HSE06 ΔSCF run on amorphous HfO2 on amorphous In3GaZn2O8, O atom (bonded to 3 In at 2.16 to 2.39 Å and 1 Hf at 2.19 Å; 4.6 Å from the defect's centre; 1.1 Å into the amorphous In3GaZn2O8 from the interface) at an O vacancy (charge 0; 0.5 Å into the amorphous In3GaZn2O8 from the interface) in a stack (remark: atoms' shifts narrowly missed their lab check; one small model of the interface) finished: defect-induced shift in the O 1s binding energy of the same atom = 0.08 eV